Calculated properties

Task: estimate the r²SCAN result for Au2 Cu1 La3 (Cmmm).
Answer: number of 5d electrons per lanthanum atom in filled states 2.2, normalized first moment of the occupied La 5d projected density of states about E<sub>F</sub> -2.19 eV, number of 4f electrons per lanthanum atom in filled states 0.2, normalized first moment of the occupied La 4f projected density of states about E<sub>F</sub> -1.82 eV, number of 3d electrons per copper atom in filled states 9.7 and normalized first moment of the occupied Cu 3d projected density of states about E<sub>F</sub> -2.89 eV